DFT results

Formula  Case  Method  Remark  Energy referenced to the wurtzite polymorph [meV per formula unit]
rock salt GaN with Sc on 50% of the cation sites  stress-free, one quasi-random Ga24Sc24N48 cell  r2SCAN  the same calculation in r2SCAN+rVV10 missed its lab check  152.3
Al₀.₆₇Sc₀.₃₃N in the NaCl (B1) structure containing 8.33% gadolinium on the metal sites  cell and ions relaxed to zero stress, single Al₂₈Sc₁₆Gd₄N₄₈ SQS cell  PBEsol  the same calculation in r2SCAN+rVV10 missed its lab check  86.2
B1-phase GaN with Hf occupying 12.5% of the cation sites and 4.17% of the cation sites vacant for charge compensation  cell and ions relaxed to zero stress, single Ga₄₀Hf₆N₄₈ SQS cell  r2SCAN  the same calculation in r2SCAN+rVV10 missed its lab check  630.2
Mg/Hf co-doped zinc-blende AlN (4.17% Mg and 4.17% Hf, as fractions of cation sites)  cell and ions relaxed to zero stress, single Al₄₄Mg₂Hf₂N₄₈ SQS cell  LDA  not checked against measurements  62.2
layered hexagonal (held flat) GaN with Mg on 12.5% of the cation sites and Hf on 12.5% of the cation sites  stress-free, one quasi-random Ga36Mg6Hf6N48 cell  HSE06 on r²SCAN+rVV10 geometries  not checked against measurements  280.5
cubic rocksalt (B1) AlN with calcium and vanadium substituting 33.3% and 16.7% of the cations, respectively  cell and ions relaxed to zero stress, single Al₂₄Ca₁₆V₈N₄₈ SQS cell  HSE06 on r²SCAN+rVV10 geometries  the same calculation in r2SCAN+rVV10 missed its lab check  137.9
lanthanum-doped zinc blende Ga₀.₇₅Sc₀.₂₅N, 4.17 at.% on the cation sublattice  cell and ions relaxed to zero stress, single Ga₃₄Sc₁₂La₂N₄₈ SQS cell  HSE06 on r²SCAN+rVV10 geometries  not checked against measurements  69.1
silicon-doped zinc blende AlN, 6.25% of cation sites, with vacancy compensation on 2.08% of cation sites  cell and ions relaxed to zero stress, single Al₄₄Si₃N₄₈ SQS cell  HSE06 on r²SCAN+rVV10 geometries  not checked against measurements  56.0
cubic rocksalt (B1) GaN with magnesium and niobium substituting 4.17% and 2.08% of the cations, respectively  cell and ions relaxed to zero stress, single Ga₄₅Mg₂NbN₄₈ SQS cell  LDA  the same calculation in r2SCAN+rVV10 missed its lab check  776.6
Al₀.₆₇Sc₀.₃₃N in the NaCl (B1) structure containing 12.5% lutetium on the metal sites  cell and ions relaxed to zero stress, single Al₂₆Sc₁₆Lu₆N₄₈ SQS cell  PBEsol  the same calculation in r2SCAN+rVV10 missed its lab check  29.3
rock salt GaN with Mg on 25% of the cation sites and Nb on 12.5% of the cation sites  stress-free, one quasi-random Ga30Mg12Nb6N48 cell  PBEsol  the same calculation in r2SCAN+rVV10 missed its lab check  356.7
cubic rocksalt (B1) AlN with calcium and hafnium substituting 12.5% and 12.5% of the cations, respectively  cell and ions relaxed to zero stress, single Al₃₆Ca₆Hf₆N₄₈ SQS cell  r²SCAN+rVV10  this method missed its lab check  241.0
layered hexagonal (held flat) Al0.83Sc0.17N with In on 2.08% of the cation sites  stress-free, one quasi-random Al39Sc8InN48 cell  r²SCAN+rVV10  not checked against measurements  157.7
Mg/Ti co-substituted GaN in the layered hexagonal phase, kept flat, with cation-site fractions of 4.17% and 4.17%, respectively  cell and ions relaxed to zero stress, single Ga₄₄Mg₂Ti₂N₄₈ SQS cell  r2SCAN  not checked against measurements  430.9
dysprosium-doped GaN, hexagonal BN-like polymorph with planarity enforced, 25% cation-site doping  cell and ions relaxed to zero stress, single Ga₃₆Dy₁₂N₄₈ SQS cell  r2SCAN  not checked against measurements  327.9
layered hexagonal (held flat) GaN with In on 25% of the cation sites  stress-free, one quasi-random Ga36In12N48 cell  r²SCAN+rVV10  not checked against measurements  439.1